Simulation summary

Zn-for-Cu substitution at the (112)[1$\bar{1}$0] symmetric tilt grain boundary in the θ phase CuAl$_{2}$ (most compressed Cu substitutional site, solute coverage 1/0.83 nm⁻²) was studied in r²SCAN (remark: not checked against measurements), where its solute segregation energy, referenced to a substitutional site in bulk CuAl$_{2}$ (negative values favour segregation) equals 0.18 eV.
Sn-for-Cu substitution at the Al-terminated θ-CuAl$_{2}$(001) ∥ 2L graphene CSL interface (one solute atom per 1.08 nm², matched at 3:20 surface cells, rotated by 15°, graphene strained by 3.5% and -0.4%) was studied in rev-vdW-DF2 (remark: not checked against measurements; an idealized interface, with no sites tried inside the graphene), where its E$_{seg}$,min (from a substitutional site in bulk CuAl$_{2}$, negative if bound) equals -1.00 eV.
Within r²SCAN, titanium substituting for copper at the coincidence interface of Al-terminated θ-phase CuAl$_{2}$(001) with TiN(001) (solute on an Cu site 2.2 Å from the interface, one per 0.72 nm², 1:4 cell match, 0° rotation, TiN strain 0.3% and 0.3%) (remark: not checked against measurements; an idealized interface, with no sites tried inside the TiN) is found to have a solute segregation energy, referenced to a substitutional site in bulk CuAl$_{2}$ (negative values favour segregation) of -0.44 eV.
Co on the Al site at the CSL interface between Al-terminated θ-CuAl$_{2}$(001) and O-terminated α-quartz SiO$_{2}$(0001) (one solute per 1.08 nm² of interface, lattice-matched at 3:5 surface cells with a 15° twist, mismatch strain of 3.5% and -0.4% taken up by SiO$_{2}$) was studied in PBEsol (remark: not checked against measurements; an idealized interface, with no sites tried inside the SiO2; the partner has distorted; may depend strongly on the coverage; the solute relaxes over 1 Å off that site), where its E$_{seg}$,min (from a substitutional site in bulk CuAl$_{2}$, negative if bound) equals -1.03 eV.
Within PBEsol, W substituting for Al at the coincidence interface of Al-terminated θ-CuAl2(001) with Ti(0001) (one impurity atom per 1.08 nm², near-coincidence match of 3:15 surface cells, in-plane rotation 15°, misfit accommodated by straining the titanium 0.1% and -3.6%) (remark: not checked against measurements; an idealized interface, with no sites tried inside the Ti; the partner has distorted; the interface was relaxed in a higher electronic state) is found to have an E$_{seg}$,min (from a substitutional site in bulk CuAl$_{2}$, negative if bound) of -0.87 eV.